DFT results

a free-standing (-111) slab of monoclinic (P21/c) ZrO2 with 6 cation layers (p(2×1), clean surfaces, 2 La on Zr sites plus 1 O vacancy per 89 Å², dopants one cation layer below the surface) was studied in r²SCAN+rVV10 (remark: not checked against measurements), where its solution energy (hexagonal La2O3 consumed, monoclinic ZrO2 formed) equals 0.881 eV per La and its doping-induced change in the vacuum level difference (dopant-side surface minus opposite surface) equals -0.18 eV.